compound	symmetry	case	method	defect formation enthalpy with the Fermi energy at midgap [eV]
Ag₂MgSiTe₄	I4̄2m, #121	Ag monovacancy, under the most favorable growth conditions for the defect	r2SCAN+rVV10 with HSE06 band edges	-0.04